Computed values

When BiSbTe3 (R3m) is calculated with DFT-HSE06, the calculated lowest direct bandgap is 0.65 eV.